Calculated properties

TiCoPtAl in P4mm / PBEsol / formation energy from the elements -0.69 eV/atom
hexagonal Bi₂InGaO₆ in P6̄m2 / PBE / formation energy from the elements -1.33 eV/atom
rhombohedral MgOsO₃ in R3̄ / rev-vdW-DF2 (remark: doubtful: it includes the strain energy of another functional's geometry) / formation energy from the elements -1.69 eV/atom
monoclinic BaMgBi₂Sb₂ in Cm / PBE / formation energy from the elements -0.29 eV/atom
rhombohedral In₂Ga₃PSb₄ in R3m / PET-OMat-S (machine-learned potential) / formation energy from the elements -0.10 eV/atom
orthorhombic MgZn₂S₃ in Pmm2 / SevenNet-0 (machine-learned potential) / formation energy from the elements -1.00 eV/atom
HfZrN2 in C2/m / PBEsol / formation energy from the elements -1.98 eV/atom
monoclinic ordered PbS₀.₇₅Se₀.₂₅ in C2/m / LDA (remark: doubtful: it includes the strain energy of another functional's geometry) / formation energy from the elements -0.57 eV/atom
cubic Cd₃P₂ in Pn3̄m / optB86b-vdW (remark: doubtful: it includes the strain energy of another functional's geometry) / formation energy from the elements 0.18 eV/atom [experiment: Cd3P2 (P42/nmc): formation enthalpy -100.9 kJ/mol, or -0.20909 eV/atom (298 K)]
orthorhombic TiPtNi₂Si₈ in Cmmm / PET-OMat-S (machine-learned potential) / formation energy from the elements -0.28 eV/atom
orthorhombic TaWRu in Amm2 / MACE-MPA-0 (machine-learned potential) / formation energy from the elements -0.05 eV/atom
tetragonal Ba₂PbHfO₆ in P4/mmm / r²SCAN+rVV10 (remark: doubtful: it includes the strain energy of another functional's geometry) / formation energy from the elements -2.89 eV/atom